DFT results

| compound | symmetry | system | experiment | theory | remark | theoretical band gap [eV] |
|---|---|---|---|---|---|---|
| ZrSe3 | P21/m | +1.5% (001) biaxial strain | unstrained ZrSe3 (ZrSe3 type, P21/m): optical gap 1.25 eV | HSE06+D3(BJ) | - | 0.9 |
| CrAg3S4 | P-43m | - | - | HSE | - | 0.0 |
| Tl2PbCl6 | P-3m1 | - | - | HISS+SOC | - | 3.2 |
| CdIn2SnO6 | R-3 | - | - | LDA | - | 1.0 |
| Zr3S4Se2 | Cm | - | - | PBE0 | - | 2.1 |
| CaBO3 | P1 | - | - | HSE | - | 5.9 |
| In2AlGaAs2Sb2 | Pm | -3% biaxial strain in the (001) plane | - | HSE | - | 0.4 |
| RbKPtH2 | R3m | - | - | HISS | - | 3.2 |
| LiTiPdAl | F-43m | - | - | PBE0 | - | 1.8 |
| cuprite Cu2O | - | +3% [110]/[001] shear strain | unstrained Cu2O (cuprite, Pn-3m): band gap 2.06 eV | DD-r²SCANH | - | 1.8 |
| Sr2CoAuN | P4/mmm | - | - | HSE | - | 0.0 |
| Ba4AgAu3Sb4 | C2 | - | - | GGA-PBEsol | - | 0.0 |
| GaVO4 | I-4 | - | - | HSE | - | 5.3 |
| Cd5S2Te3 | Imm2 | - | - | HSE | - | 1.2 |
| Mg3CdSe4 | R-3m | - | - | PBEsol+D3(BJ) | - | 1.1 |
| YAuAgIn | F-43m | - | - | optB86b-vdW | - | 0.0 |
| Mg4HgSeTe4 | Imm2 | - | - | HSE | - | 2.2 |
| antiperovskite Ni3ZnC | - | -0.8% (001) biaxial strain | - | optB88-vdW | - | 0.0 |
| Sr4ZnCdBi4 | Cm | +3.6% (001) biaxial strain | - | GGA-PBEsol | doubtful: the gap is so narrow that the bands may be crossed or inverted | 0.1 |
| orthorhombic SiS2 | Ibam | - | - | DD-r²SCANH | - | 4.8 |
| Ba3SrZn2As2Sb2 | Pm | - | - | HSE12s | - | 1.0 |
| fcc Pd | - | +1.2% [110] uniaxial strain | unstrained Pd (Fm-3m): band gap 0 eV (a metal, no gap) | AM05 | - | 0.0 |
| Mo3WO12 | Cm | -2.4% (001) biaxial strain | - | vdW-DF3-opt2 | - | 0.7 |
| SnGe | P-6m2 | +1.5% [0001] uniaxial strain, lateral dimensions fixed | - | MS0 | - | 0.0 |